Computed values

| crystal | symmetry | system | theory | result |
|---|---|---|---|---|
| Ni₆CaSi₄ | P6̄m2 | - | DFT (r2SCAN) | phonon-limited resistivity at 300 K along the best direction in r2SCAN 17.46 μΩ cm; ratio of the highest to the lowest resistivity by direction in r2SCAN 1.92; phonon-limited resistivity at 77 K by Ziman's formula in r2SCAN 2.94 μΩ cm; rise of the phonon-limited resistivity with temperature at 300 K in r2SCAN 0.391 % per K; Drude lifetime of the electrons at 300 K in r2SCAN 16.6 fs; plasma energy in r2SCAN 3.38 eV |
| beta-Sr₂SiO₄ | P2₁/c | - | DFT (r2SCAN) | shear modulus 50 GPa; Young's modulus 126 GPa |
| Ti₃PN | Cmcm | - | DFT (r2SCAN) | product of λ and the phonons' mean square energy in r2SCAN, with any correction for spin-orbit coupling 411 meV²; logarithmic mean energy of the phonons that couple in r2SCAN, with any correction for spin-orbit coupling 31.4 meV |
| CuPbAsO₄ | P1̄ | - | r²SCAN's bands fitted to HSE06's (with spin-orbit coupling) | band gap of the bands used, in HSE06 with spin-orbit coupling 3.05 eV |
| MnK₂F₆ | Fm3̄m | - | hybrid DFT (HSE06) | theoretical band gap 5.80 eV |
| RbMg4P3 | P4/mmm | (001) surface | r²SCAN+rVV10 | surface energy 0.36 J/m² |
| Cs2Mo3O10 | C2/c | - | r²SCANh | volume 19.4 Å³ per atom |
| OsTaTi₄ | C2/m | (010) slab | DFT (r2SCAN) | surface energy 2.24 J/m² |
| Co2Mn3O8 | Pmn21 | gap: HSE06, wavelength: 589, thickness: 500 | r²SCAN+U with independent particles and HSE06's gap, at 589 nm | refractive index at 589 nm, if that lies below the direct gap 2.78; birefringence at 589 nm, if that lies below the direct gap 0.260 |
| NbIn | P4/mmm | - | DFT (r2SCAN) | volume 19.4 Å³ per atom |
| Sb₈Se₃ | R3̄m | - | r²SCAN+D4 | energy of formation -0.11 eV per atom |
| Zn₄Ag₅ | I4/mmm | (110) slab | DFT (r2SCAN) | work function 4.39 eV |